Relaxed structures from a DFT study of N on O's site next to Ta on Hf's site in HfO2 (P21/c)

They can include metastable forms and reference structures, such as a clean host or a free molecule. Learned potentials proposed many of the starting structures, and made any amorphous part.

A periodic cell (Hf47NO95Ta, charge +3, net moment 1 μB), relaxed in HSE06:
144
Lattice="-4.2463 10.3485 -5.2284 4.2463 10.3485 5.2284 11.134 -5.1742 -5.2284" pbc="T T T"
Hf 7.717 7.61 -9.021
O 6.361 6.415 -7.942
O 6.623 3.861 -7.746
O 6.726 9.064 -7.723
O 8.521 1.71 -7.051
O 3.458 6.842 -7.069
Hf 5.047 2.75 -6.759
Hf 0.001 8.001 -6.745
Hf 5.115 7.982 -6.746
Hf 7.197 5.215 -6.352
Hf 7.334 0.213 -6.31
Hf 2.22 5.39 -6.325
Hf 2.206 10.565 -6.321
Hf 7.33 10.575 -6.33
N 8.608 6.861 -6.235
O 9.049 -0.872 -6.017
O 3.934 4.276 -5.999
O 9.01 4.308 -6.001
O 9.12 9.411 -6.031
O -1.214 9.469 -5.973
O 3.92 9.456 -6.024
O 10.885 -3.832 -5.353
O 10.971 6.589 -5.377
O 5.774 11.686 -5.36
O 5.763 1.336 -5.334
O 10.912 1.341 -5.346
O 0.656 6.509 -5.347
O 5.84 6.484 -5.298
O 0.635 11.677 -5.315
O 10.908 11.669 -5.337
O 6.245 3.857 -5.085
O 1.118 9.034 -5.109
O 6.237 9.042 -5.13
O 8.42 6.513 -4.918
O 8.099 11.23 -4.477
O 2.966 11.258 -4.454
O 8.095 0.918 -4.44
O 2.97 6.083 -4.445
O -2.205 11.249 -4.345
Hf 9.777 15.285 -4.167
Hf 9.775 -0.19 -4.146
Hf 9.884 4.923 -4.147
Hf 4.634 4.963 -4.107
Hf 4.647 10.149 -4.148
Hf -0.472 10.159 -4.122
Hf 9.794 10.159 -4.112
Hf 6.884 2.371 -3.679
Hf 12.046 2.353 -3.695
Hf 12.07 7.544 -3.677
Hf 1.77 7.564 -3.709
Hf 6.832 7.644 -3.67
Hf 1.789 12.725 -3.704
Hf 6.879 12.714 -3.723
Hf 12.031 12.71 -3.704
O 8.646 -1.711 -3.396
O 3.455 3.494 -3.36
O 8.555 3.613 -3.395
O -1.666 8.667 -3.384
O 3.483 8.659 -3.391
O 8.564 8.716 -3.375
O 8.582 13.811 -3.411
O 3.455 13.865 -3.381
O -1.659 13.692 -3.189
O 10.474 6.41 -2.771
O 5.325 1.256 -2.715
O 10.455 1.251 -2.726
O 5.32 6.45 -2.711
O 0.199 6.459 -2.731
O 5.316 11.594 -2.735
O 10.45 11.589 -2.722
O 0.133 11.686 -2.667
O 5.354 16.789 -2.732
O 5.821 -1.259 -2.501
O 0.676 3.932 -2.498
O 5.778 3.916 -2.477
O 10.935 3.899 -2.519
O 0.666 9.131 -2.502
O 5.816 9.066 -2.51
O 10.921 9.075 -2.509
O 5.806 14.257 -2.506
O 0.655 14.265 -2.443
O 7.744 6.713 -2.037
O 7.641 12 -1.859
O 2.517 1.681 -1.81
O 7.665 1.699 -1.846
O 12.794 1.671 -1.834
O 2.521 6.862 -1.815
O 12.777 6.879 -1.822
O 2.526 12.05 -1.839
O 2.556 17.227 -1.84
Hf -0.9 2.81 -1.543
Hf 4.214 2.79 -1.502
Hf 9.348 2.821 -1.525
Hf -0.907 7.976 -1.543
Hf 4.214 7.957 -1.51
Hf 9.358 7.965 -1.549
Hf 4.244 13.158 -1.523
Ta -0.75 13.236 -1.419
Hf 1.327 0.204 -1.074
Hf 1.331 5.394 -1.093
Hf 6.462 5.381 -1.091
Hf 11.588 5.386 -1.091
Hf 6.449 10.55 -1.071
Hf 1.377 10.568 -1.099
Hf 1.39 15.79 -1.076
O 8.137 4.25 -0.751
O 13.293 4.275 -0.795
O 8.13 9.383 -0.761
O 3.046 9.46 -0.787
O 3.046 14.632 -0.775
O 2.989 4.217 -0.698
O 4.863 6.468 -0.098
O 10.028 6.505 -0.136
O 4.886 11.669 -0.113
O 0.223 3.848 0.104
O 10.482 3.852 0.101
O 0.222 9.039 0.119
O 5.358 9.002 0.111
O 10.494 9.024 0.11
O 0.247 14.193 0.093
O 5.376 14.19 0.113
O 0.228 19.364 0.12
O 5.348 3.85 0.152
O 7.253 6.138 0.719
O 2.066 6.003 0.824
O 12.353 6.066 0.776
O 2.076 11.207 0.805
O 7.226 11.256 0.766
O 2.103 16.423 0.789
Hf 3.778 4.949 1.112
Hf 8.92 4.971 1.084
Hf 3.798 10.129 1.099
Hf 8.916 10.122 1.089
Hf 3.821 15.317 1.086
Hf 11.157 7.548 1.52
Hf 6.03 7.555 1.525
Hf 6.016 12.712 1.533
O 2.614 8.62 1.816
O 2.608 13.835 1.823
O 7.714 8.687 1.865
O 4.473 6.421 2.504
O 4.445 11.609 2.501
O 4.923 9.095 2.739
Hf 3.362 7.965 3.699

A periodic cell (Hf47NO95Ta), relaxed in HSE06:
144
Lattice="-4.2463 10.3485 -5.2284 4.2463 10.3485 5.2284 11.134 -5.1742 -5.2284" pbc="T T T"
Hf 7.774 7.548 -8.949
O 6.215 6.48 -7.951
N 6.733 3.999 -7.682
O 6.691 9.1 -7.73
O 8.538 1.702 -7.038
O 8.496 6.797 -7.038
O 3.403 6.881 -7.045
Hf 5.151 2.835 -6.761
Hf -0.012 7.977 -6.756
Hf 5.112 7.983 -6.764
Ta 7.316 5.356 -6.379
Hf 7.34 0.219 -6.313
Hf 2.217 5.388 -6.311
Hf 2.214 10.565 -6.314
Hf 7.343 10.562 -6.317
O 9.054 -0.881 -6.022
O 3.921 4.283 -6.005
O 8.994 4.328 -6.047
O 9.037 9.435 -6.015
O -1.196 9.472 -6.028
O 3.926 9.474 -6.023
O 5.817 6.45 -5.415
O 10.901 -3.842 -5.342
O 10.899 1.332 -5.345
O 5.781 1.353 -5.333
O 0.645 6.505 -5.339
O 10.885 6.5 -5.343
O 0.643 11.68 -5.34
O 5.774 11.67 -5.345
O 10.882 11.676 -5.341
O 6.281 3.886 -5.096
O 1.119 9.019 -5.113
O 6.232 8.991 -5.116
O 8.061 6.024 -4.464
O 8.09 0.882 -4.429
O 2.974 6.07 -4.44
O -2.162 11.235 -4.441
O 2.96 11.232 -4.43
O 8.087 11.217 -4.436
Hf 9.8 -0.211 -4.143
Hf 4.67 4.952 -4.139
Hf 9.786 4.969 -4.138
Hf -0.454 10.133 -4.145
Hf 4.674 10.134 -4.14
Hf 9.805 10.133 -4.137
Hf 9.828 15.299 -4.116
Hf 6.906 2.374 -3.696
Hf 12.02 2.375 -3.701
Hf 1.774 7.549 -3.7
Hf 6.917 7.537 -3.713
Hf 12.025 7.542 -3.697
Hf 1.773 12.72 -3.696
Hf 6.912 12.716 -3.692
Hf 12.007 12.756 -3.679
O 8.615 -1.701 -3.407
O 3.483 3.476 -3.4
O 8.622 3.465 -3.411
O -1.619 8.629 -3.417
O 3.485 8.648 -3.406
O 8.62 8.628 -3.411
O -1.653 13.803 -3.385
O 3.48 13.822 -3.403
O 8.611 13.816 -3.414
O 5.336 6.438 -2.756
O 5.329 1.259 -2.726
O 10.453 1.26 -2.73
O 0.199 6.44 -2.723
O 10.45 6.425 -2.731
O 0.195 11.604 -2.725
O 5.324 11.607 -2.729
O 10.457 11.594 -2.723
O 5.33 16.779 -2.728
O 5.804 -1.254 -2.497
O 0.673 3.923 -2.498
O 5.799 3.917 -2.491
O 10.935 3.917 -2.495
O 0.682 9.094 -2.495
O 5.811 9.094 -2.503
O 10.932 9.086 -2.496
O 0.662 14.26 -2.485
O 5.803 14.266 -2.496
O 2.519 1.707 -1.824
O 7.648 1.709 -1.818
O 12.774 1.695 -1.825
O 2.528 6.872 -1.824
O 7.653 6.87 -1.831
O 12.772 6.877 -1.818
O 7.656 12.049 -1.83
O 2.515 12.055 -1.815
O 2.52 17.23 -1.821
Hf -0.896 2.802 -1.529
Hf 4.23 2.8 -1.521
Hf 9.365 2.801 -1.523
Hf -0.902 7.976 -1.535
Hf 4.239 7.979 -1.532
Hf 9.363 7.974 -1.523
Hf -0.895 13.142 -1.517
Hf 4.233 13.153 -1.524
Hf 1.334 0.212 -1.092
Hf 1.335 5.392 -1.087
Hf 6.463 5.387 -1.087
Hf 11.6 5.381 -1.072
Hf 1.332 10.563 -1.087
Hf 6.471 10.573 -1.094
Hf 1.333 15.746 -1.076
O 3.038 4.282 -0.779
O 8.171 4.289 -0.792
O 13.301 4.281 -0.785
O 3.039 9.459 -0.793
O 8.177 9.466 -0.795
O 3.042 14.643 -0.791
O 4.888 6.499 -0.123
O 10.019 6.505 -0.113
O 4.889 11.679 -0.116
O 0.237 3.842 0.114
O 5.36 3.844 0.125
O 10.487 3.839 0.119
O 0.192 9.02 0.106
O 5.362 9.015 0.11
O 10.493 9.022 0.118
O 0.23 14.184 0.115
O 5.36 14.195 0.118
O 0.246 19.362 0.09
O 2.077 6.053 0.798
O 7.21 6.058 0.789
O 12.337 6.054 0.807
O 2.072 11.222 0.795
O 7.209 11.235 0.792
O 2.069 16.403 0.801
Hf 3.786 4.954 1.095
Hf 8.921 4.957 1.09
Hf 3.793 10.131 1.084
Hf 8.921 10.137 1.088
Hf 3.779 15.316 1.088
Hf 6.021 7.546 1.524
Hf 11.151 7.542 1.527
Hf 6.017 12.723 1.526
O 2.598 8.644 1.818
O 7.734 8.645 1.818
O 2.604 13.811 1.819
O 4.451 6.428 2.496
O 4.447 11.605 2.497
O 4.922 9.092 2.718
Hf 3.351 7.977 3.7

A periodic cell (Hf47NO95Ta, charge -1, net moment 1 μB), relaxed in HSE06:
144
Lattice="-4.2463 10.3485 -5.2284 4.2463 10.3485 5.2284 11.134 -5.1742 -5.2284" pbc="T T T"
Hf 7.788 7.536 -8.937
O 6.211 6.434 -7.956
O 6.684 3.92 -7.719
O 6.688 9.096 -7.732
O 8.526 1.709 -7.046
O 3.403 6.881 -7.044
O 8.525 6.884 -7.039
Hf 5.113 2.806 -6.754
Hf -0.026 7.978 -6.761
Hf 5.119 7.979 -6.759
Hf 7.343 0.215 -6.316
Hf 2.212 5.391 -6.314
Hf 7.34 5.391 -6.313
Hf 2.208 10.561 -6.313
Hf 7.35 10.573 -6.323
O 9.056 -0.875 -6.023
O 3.928 4.3 -6.019
O 9.05 4.293 -6.023
O -1.19 9.476 -6.026
O 3.925 9.465 -6.022
O 9.061 9.471 -6.028
O 10.886 -3.847 -5.347
O 5.775 1.336 -5.345
O 10.892 1.326 -5.347
O 0.644 6.505 -5.344
O 5.769 6.506 -5.341
O 10.908 6.498 -5.342
O 0.642 11.68 -5.343
O 5.771 11.68 -5.343
O 10.907 11.682 -5.34
O 6.242 3.847 -5.106
O 1.12 9.019 -5.108
O 6.245 9.015 -5.125
O 8.084 0.879 -4.429
O 2.96 6.061 -4.427
O 8.088 6.052 -4.431
O -2.169 11.225 -4.419
O 2.962 11.23 -4.435
O 8.088 11.231 -4.435
Hf 9.803 -0.215 -4.143
Hf 4.67 4.957 -4.133
Hf 9.8 4.955 -4.137
Hf -0.466 10.139 -4.144
Hf 4.678 10.135 -4.148
Hf 9.808 10.136 -4.147
Hf 9.8 15.31 -4.144
Hf 6.896 2.371 -3.698
Hf 12.033 2.373 -3.693
Hf 6.903 7.549 -3.704
Hf 12.047 7.527 -3.7
Hf 1.773 7.555 -3.696
Hf 1.77 12.716 -3.696
Hf 6.902 12.728 -3.702
Hf 12.026 12.72 -3.705
O 8.614 -1.706 -3.408
O 3.481 3.468 -3.413
O 8.606 3.467 -3.409
O -1.633 8.637 -3.408
O 8.619 8.638 -3.421
O 3.48 8.659 -3.394
O -1.635 13.81 -3.408
O 3.486 13.807 -3.404
O 8.612 13.824 -3.404
O 5.326 1.253 -2.731
O 10.437 1.256 -2.727
O 0.204 6.437 -2.731
O 5.327 6.436 -2.724
O 10.453 6.43 -2.731
O 0.205 11.601 -2.723
O 5.331 11.607 -2.731
O 10.456 11.609 -2.73
O 5.333 16.778 -2.727
O 5.808 -1.257 -2.496
O 0.678 3.927 -2.502
O 5.797 3.92 -2.493
O 10.91 3.919 -2.492
O 0.687 9.094 -2.485
O 5.813 9.096 -2.53
O 10.931 9.097 -2.5
O 0.685 14.251 -2.494
O 5.801 14.267 -2.493
O 2.518 1.697 -1.837
O 7.639 1.707 -1.816
O 12.767 1.703 -1.834
O 2.518 6.894 -1.809
O 7.645 6.888 -1.819
O 12.761 6.895 -1.805
O 2.525 12.041 -1.814
O 7.65 12.068 -1.826
O 2.52 17.227 -1.816
Hf -0.888 2.798 -1.53
Hf 4.221 2.799 -1.533
Hf 9.355 2.802 -1.524
Hf -0.892 7.978 -1.525
Hf 4.249 7.977 -1.524
Hf 9.365 7.978 -1.532
Hf -0.888 13.147 -1.525
Hf 4.234 13.146 -1.521
Hf 1.305 0.189 -1.135
Hf 1.335 5.392 -1.088
Hf 6.459 5.401 -1.065
Hf 11.586 5.387 -1.083
Hf 1.348 10.557 -1.057
Hf 6.46 10.564 -1.097
Hf 1.332 15.742 -1.091
O 3.044 4.293 -0.8
O 8.166 4.295 -0.796
O 13.285 4.295 -0.78
O 8.195 9.485 -0.816
O 3.048 14.638 -0.793
O 3.089 9.478 -0.747
O 4.87 6.512 -0.106
O 10.011 6.508 -0.114
O 4.877 11.662 -0.113
O 5.428 9.03 0.035
O 0.241 3.839 0.112
O 5.359 3.841 0.119
O 10.481 3.846 0.119
O 0.226 9.013 0.113
O 10.496 9.018 0.116
O 0.239 14.184 0.116
O 5.364 14.184 0.115
O 0.234 19.371 0.136
O 2.074 6.046 0.793
O 7.19 6.047 0.803
O 12.327 6.057 0.801
O 2.091 11.199 0.829
O 7.22 11.239 0.774
O 2.084 16.405 0.796
Hf 3.794 4.958 1.091
Hf 8.895 4.97 1.09
Ta 3.843 10.086 1.095
Hf 8.916 10.129 1.081
Hf 3.794 15.307 1.087
Hf 11.144 7.547 1.529
Hf 6.008 12.699 1.522
Hf 5.958 7.614 1.553
O 7.747 8.632 1.805
O 2.546 8.675 1.813
O 2.601 13.827 1.821
O 4.432 6.396 2.508
O 4.415 11.642 2.482
N 4.887 9.123 2.677
Hf 3.378 8.012 3.678

A periodic cell (Hf47NO95Ta, charge +3, net moment 1 μB), relaxed in DD-r2SCAN (22% exact exchange):
144
Lattice="-4.2408 10.328 -5.2028 4.2408 10.328 5.2028 11.0645 -5.164 -5.2028" pbc="T T T"
Hf 7.656 7.596 -8.976
O 6.298 6.404 -7.9
O 6.578 3.856 -7.715
O 6.681 9.048 -7.688
O 8.447 1.728 -6.999
O 3.408 6.848 -7.018
Hf 5.009 2.742 -6.726
Hf -0.013 7.982 -6.711
Hf 5.075 7.962 -6.714
Hf 7.282 0.211 -6.28
Hf 7.146 5.204 -6.325
Hf 2.192 5.376 -6.295
Hf 2.18 10.541 -6.29
Hf 7.279 10.551 -6.299
N 8.54 6.862 -6.202
O 9.005 -0.85 -6.006
O 3.914 4.287 -5.988
O 8.964 4.321 -5.994
O 9.069 9.403 -6.013
O -1.21 9.47 -5.959
O 3.901 9.455 -6.011
O 10.814 -3.824 -5.321
O 5.715 1.334 -5.304
O 10.839 1.342 -5.316
O 0.634 6.498 -5.317
O 5.792 6.471 -5.271
O 10.899 6.578 -5.348
O 10.835 11.648 -5.308
O 0.615 11.657 -5.285
O 5.727 11.663 -5.33
O 6.209 3.847 -5.066
O 1.107 9.015 -5.089
O 6.202 9.02 -5.109
O 8.358 6.495 -4.885
O 8.034 0.9 -4.403
O 2.931 6.052 -4.406
O 2.93 11.216 -4.414
O 8.039 11.193 -4.442
O -2.215 11.21 -4.306
Hf 9.721 -0.186 -4.126
Hf 9.827 4.922 -4.132
Hf 4.604 4.956 -4.088
Hf -0.476 10.142 -4.102
Hf 4.62 10.131 -4.126
Hf 9.739 10.142 -4.092
Hf 9.722 15.259 -4.147
Hf 6.84 2.369 -3.662
Hf 11.977 2.353 -3.679
Hf 12.003 7.533 -3.66
Hf 1.752 7.553 -3.691
Hf 6.795 7.626 -3.656
Hf 1.772 12.703 -3.687
Hf 6.837 12.692 -3.705
Hf 11.963 12.688 -3.687
O 8.612 -1.727 -3.398
O 3.446 3.468 -3.362
O 8.513 3.598 -3.393
O -1.648 8.628 -3.387
O 3.473 8.622 -3.392
O 8.525 8.688 -3.368
O 3.445 13.821 -3.379
O 8.546 13.767 -3.412
O -1.649 13.658 -3.186
O 10.413 6.398 -2.755
O 10.392 1.249 -2.71
O 5.288 1.252 -2.697
O 0.187 6.444 -2.713
O 5.285 6.435 -2.695
O 5.279 11.57 -2.717
O 10.388 11.566 -2.704
O 0.122 11.662 -2.651
O 5.315 16.756 -2.714
O 5.795 -1.254 -2.493
O 0.676 3.927 -2.491
O 5.752 3.91 -2.47
O 10.882 3.895 -2.513
O 0.666 9.116 -2.495
O 5.789 9.051 -2.5
O 10.872 9.06 -2.502
O 5.781 14.231 -2.499
O 0.656 14.238 -2.437
O 7.699 6.706 -2.018
O 2.488 1.697 -1.784
O 7.614 1.712 -1.823
O 12.716 1.686 -1.81
O 2.493 6.869 -1.788
O 12.698 6.887 -1.796
O 2.497 12.048 -1.811
O 7.589 11.993 -1.834
O 2.526 17.214 -1.811
Hf -0.895 2.801 -1.535
Hf 4.195 2.781 -1.496
Hf 9.304 2.813 -1.518
Hf 4.194 7.939 -1.502
Hf 9.314 7.947 -1.541
Hf -0.902 7.957 -1.536
Hf 4.224 13.129 -1.515
Ta -0.742 13.208 -1.416
Hf 1.318 0.2 -1.069
Hf 1.322 5.381 -1.088
Hf 6.428 5.366 -1.085
Hf 11.53 5.372 -1.088
Hf 1.369 10.544 -1.094
Hf 6.415 10.525 -1.067
Hf 1.381 15.755 -1.071
O 8.109 4.255 -0.759
O 13.243 4.286 -0.81
O 8.1 9.377 -0.769
O 3.048 9.463 -0.802
O 3.047 14.623 -0.789
O 2.988 4.228 -0.711
O 4.836 6.458 -0.094
O 9.976 6.493 -0.131
O 4.858 11.648 -0.107
O 0.232 3.838 0.098
O 5.331 3.841 0.147
O 10.442 3.843 0.095
O 0.229 9.022 0.112
O 5.341 8.982 0.107
O 10.453 9.005 0.104
O 0.256 14.163 0.088
O 5.36 14.16 0.108
O 0.237 19.324 0.115
O 7.211 6.111 0.732
O 2.045 5.972 0.836
O 12.283 6.035 0.789
O 2.056 11.164 0.82
O 7.183 11.216 0.779
O 2.081 16.367 0.804
Hf 3.765 4.943 1.107
Hf 8.886 4.964 1.079
Hf 3.788 10.113 1.094
Hf 8.88 10.105 1.084
Hf 3.811 15.29 1.081
Hf 6.005 7.544 1.518
Hf 11.109 7.537 1.511
Hf 5.993 12.69 1.525
O 2.624 8.583 1.787
O 7.696 8.653 1.843
O 2.621 13.786 1.795
O 4.455 6.406 2.496
O 4.427 11.584 2.494
O 4.915 9.079 2.721
Hf 3.36 7.946 3.68

A periodic cell (Hf47NO95Ta), relaxed in DD-r2SCAN (22% exact exchange):
144
Lattice="-4.2408 10.328 -5.2028 4.2408 10.328 5.2028 11.0645 -5.164 -5.2028" pbc="T T T"
Hf 7.709 7.536 -8.905
O 6.157 6.466 -7.908
O 6.643 9.083 -7.698
N 6.684 3.994 -7.65
O 8.464 1.717 -6.988
O 8.425 6.801 -6.989
O 3.353 6.887 -6.993
Hf 5.106 2.825 -6.729
Hf -0.029 7.958 -6.724
Hf 5.07 7.964 -6.73
Hf 7.284 0.216 -6.283
Ta 7.262 5.342 -6.348
Hf 2.186 5.374 -6.281
Hf 2.184 10.541 -6.284
Hf 7.287 10.539 -6.287
O 9.006 -0.86 -6.011
O 3.897 4.292 -5.992
O 8.946 4.336 -6.033
O 8.989 9.436 -6.003
O -1.193 9.473 -6.017
O 3.905 9.477 -6.012
O 5.767 6.44 -5.381
O 10.826 -3.832 -5.312
O 10.825 1.332 -5.314
O 5.732 1.353 -5.303
O 0.62 6.494 -5.309
O 10.811 6.489 -5.312
O 0.619 11.66 -5.309
O 5.724 11.651 -5.314
O 10.808 11.656 -5.311
O 6.242 3.877 -5.076
O 1.106 9 -5.094
O 6.194 8.972 -5.097
O 8.024 0.86 -4.39
O 2.933 6.039 -4.4
O 7.997 5.995 -4.424
O -2.176 11.195 -4.404
O 2.919 11.19 -4.391
O 8.021 11.175 -4.397
Hf 9.742 -0.207 -4.122
Hf 4.638 4.947 -4.118
Hf 9.729 4.962 -4.116
Hf -0.462 10.117 -4.125
Hf 4.641 10.118 -4.12
Hf 9.747 10.117 -4.117
Hf 9.77 15.274 -4.097
Hf 6.86 2.374 -3.679
Hf 11.95 2.374 -3.684
Hf 1.753 7.538 -3.683
Hf 6.871 7.526 -3.696
Hf 11.955 7.531 -3.68
Hf 1.752 12.699 -3.679
Hf 6.866 12.695 -3.676
Hf 11.938 12.733 -3.663
O 8.578 -1.717 -3.408
O 3.471 3.45 -3.401
O 8.584 3.439 -3.413
O -1.608 8.594 -3.418
O 3.473 8.611 -3.408
O 8.582 8.592 -3.413
O -1.64 13.759 -3.386
O 3.468 13.775 -3.405
O 8.574 13.769 -3.417
O 5.289 1.254 -2.708
O 10.388 1.256 -2.712
O 0.184 6.426 -2.705
O 5.296 6.423 -2.737
O 10.386 6.411 -2.712
O 0.181 11.579 -2.708
O 5.284 11.582 -2.711
O 10.393 11.57 -2.705
O 5.291 16.744 -2.709
O 5.776 -1.25 -2.491
O 0.67 3.918 -2.491
O 5.771 3.912 -2.485
O 10.881 3.912 -2.489
O 0.678 9.078 -2.489
O 5.783 9.078 -2.497
O 10.878 9.071 -2.489
O 0.659 14.234 -2.479
O 5.774 14.24 -2.489
O 2.488 1.723 -1.799
O 7.591 1.727 -1.792
O 12.693 1.712 -1.799
O 2.497 6.879 -1.798
O 7.596 6.877 -1.804
O 12.691 6.884 -1.792
O 7.6 12.045 -1.805
O 2.484 12.052 -1.789
O 2.489 17.217 -1.795
Hf -0.894 2.794 -1.522
Hf 4.208 2.791 -1.514
Hf 9.317 2.793 -1.516
Hf -0.9 7.957 -1.528
Hf 4.217 7.961 -1.525
Hf 9.315 7.955 -1.515
Hf -0.893 13.114 -1.511
Hf 4.21 13.124 -1.517
Hf 1.323 0.209 -1.089
Hf 1.324 5.379 -1.082
Hf 6.427 5.374 -1.083
Hf 11.538 5.368 -1.068
Hf 1.322 10.539 -1.083
Hf 6.435 10.549 -1.09
Hf 1.322 15.712 -1.072
O 3.036 4.294 -0.794
O 8.144 4.302 -0.807
O 13.249 4.294 -0.801
O 3.037 9.462 -0.808
O 8.15 9.468 -0.809
O 3.04 14.635 -0.806
O 4.858 6.489 -0.118
O 9.964 6.494 -0.107
O 4.859 11.658 -0.111
O 0.243 3.833 0.107
O 5.341 3.835 0.118
O 10.443 3.831 0.112
O 0.2 9.001 0.1
O 5.344 8.996 0.103
O 10.449 9.003 0.112
O 0.237 14.154 0.108
O 5.341 14.166 0.111
O 0.252 19.322 0.084
O 2.056 6.022 0.811
O 7.164 6.027 0.803
O 12.266 6.023 0.82
O 2.051 11.18 0.808
O 7.163 11.193 0.805
O 2.048 16.351 0.814
Hf 3.773 4.948 1.089
Hf 8.883 4.951 1.084
Hf 3.78 10.114 1.078
Hf 8.883 10.121 1.082
Hf 3.767 15.289 1.083
Hf 5.995 7.535 1.515
Hf 11.099 7.531 1.519
Hf 5.992 12.701 1.517
O 2.605 8.607 1.79
O 7.716 8.608 1.791
O 2.611 13.764 1.792
O 4.431 6.414 2.488
O 4.427 11.581 2.489
O 4.913 9.076 2.699
Hf 3.348 7.958 3.681

A periodic cell (Hf47NO95Ta, charge -1, net moment 1 μB), relaxed in DD-r2SCAN (22% exact exchange):
144
Lattice="-4.2408 10.328 -5.2028 4.2408 10.328 5.2028 11.0645 -5.164 -5.2028" pbc="T T T"
Hf 7.723 7.524 -8.894
O 6.152 6.418 -7.912
O 6.636 3.913 -7.686
O 6.64 9.079 -7.7
O 8.45 1.725 -6.993
O 3.352 6.887 -6.992
O 8.449 6.891 -6.986
Hf 5.071 2.796 -6.72
Hf -0.042 7.959 -6.727
Hf 5.077 7.959 -6.726
Hf 7.288 0.21 -6.286
Hf 2.182 5.377 -6.283
Hf 7.285 5.376 -6.283
Hf 2.178 10.536 -6.283
Hf 7.295 10.547 -6.293
O 9.009 -0.855 -6.012
O 3.906 4.31 -6.007
O 9.003 4.305 -6.012
O -1.186 9.476 -6.013
O 3.904 9.466 -6.012
O 9.014 9.471 -6.016
O 10.812 -3.838 -5.315
O 5.726 1.334 -5.313
O 10.818 1.325 -5.316
O 0.62 6.493 -5.312
O 5.72 6.495 -5.31
O 10.832 6.486 -5.311
O 0.618 11.658 -5.311
O 5.722 11.658 -5.313
O 10.833 11.66 -5.309
O 6.204 3.836 -5.087
O 1.108 8.998 -5.089
O 6.208 8.994 -5.105
O 8.018 0.856 -4.39
O 2.919 6.028 -4.388
O 8.021 6.018 -4.391
O -2.185 11.181 -4.377
O 2.922 11.187 -4.396
O 8.022 11.187 -4.395
Hf 9.745 -0.212 -4.123
Hf 9.742 4.948 -4.117
Hf 4.638 4.95 -4.113
Hf -0.473 10.121 -4.122
Hf 4.646 10.117 -4.128
Hf 9.751 10.119 -4.127
Hf 9.742 15.281 -4.122
Hf 6.85 2.369 -3.681
Hf 11.961 2.37 -3.676
Hf 1.752 7.542 -3.679
Hf 6.858 7.537 -3.687
Hf 11.975 7.516 -3.682
Hf 1.75 12.693 -3.679
Hf 6.857 12.705 -3.685
Hf 11.956 12.698 -3.687
O 8.577 -1.724 -3.41
O 3.47 3.441 -3.413
O 8.569 3.439 -3.411
O -1.62 8.598 -3.409
O 3.468 8.621 -3.396
O 8.583 8.6 -3.422
O -1.622 13.762 -3.409
O 3.474 13.759 -3.407
O 8.575 13.775 -3.404
O 5.287 1.248 -2.713
O 10.372 1.25 -2.709
O 0.189 6.421 -2.712
O 5.288 6.42 -2.707
O 10.388 6.414 -2.712
O 0.191 11.576 -2.704
O 5.292 11.581 -2.714
O 10.391 11.583 -2.712
O 5.294 16.742 -2.709
O 5.78 -1.253 -2.49
O 0.676 3.921 -2.495
O 5.77 3.914 -2.486
O 10.857 3.912 -2.485
O 0.683 9.077 -2.479
O 5.785 9.08 -2.523
O 10.878 9.08 -2.494
O 0.682 14.224 -2.487
O 5.773 14.24 -2.486
O 2.489 1.713 -1.81
O 7.583 1.723 -1.789
O 12.686 1.717 -1.808
O 2.487 6.899 -1.783
O 7.589 6.894 -1.793
O 12.681 6.898 -1.78
O 2.496 12.035 -1.789
O 7.593 12.063 -1.799
O 2.492 17.209 -1.79
Hf -0.886 2.788 -1.523
Hf 4.199 2.79 -1.525
Hf 9.307 2.792 -1.516
Hf -0.89 7.958 -1.518
Hf 4.226 7.958 -1.518
Hf 9.316 7.958 -1.524
Hf -0.886 13.117 -1.517
Hf 4.211 13.116 -1.514
Hf 1.296 0.185 -1.128
Hf 1.324 5.378 -1.083
Hf 6.423 5.386 -1.061
Hf 11.525 5.372 -1.077
Hf 1.337 10.533 -1.053
Hf 6.426 10.539 -1.092
Hf 1.321 15.707 -1.087
O 3.042 4.304 -0.814
O 8.139 4.306 -0.81
O 13.23 4.303 -0.791
O 3.083 9.476 -0.76
O 8.167 9.485 -0.83
O 3.045 14.627 -0.807
O 4.84 6.5 -0.102
O 9.956 6.496 -0.109
O 4.851 11.643 -0.11
O 5.406 9.004 0.03
O 0.247 3.828 0.106
O 5.34 3.83 0.113
O 10.437 3.836 0.113
O 0.232 8.993 0.107
O 10.452 8.997 0.11
O 0.245 14.153 0.11
O 5.345 14.155 0.109
O 0.239 19.33 0.131
O 2.053 6.013 0.807
O 7.144 6.014 0.816
O 12.255 6.024 0.815
O 2.068 11.163 0.837
O 7.175 11.196 0.788
O 2.063 16.352 0.81
Hf 3.781 4.951 1.086
Hf 8.858 4.963 1.085
Ta 3.828 10.071 1.089
Hf 8.879 10.112 1.076
Hf 3.781 15.279 1.082
Hf 11.093 7.534 1.521
Hf 5.938 7.598 1.543
Hf 5.984 12.678 1.514
O 2.55 8.637 1.789
O 7.731 8.593 1.778
O 2.608 13.78 1.796
O 4.414 6.381 2.5
O 4.399 11.618 2.476
N 4.878 9.107 2.661
Hf 3.374 7.992 3.66
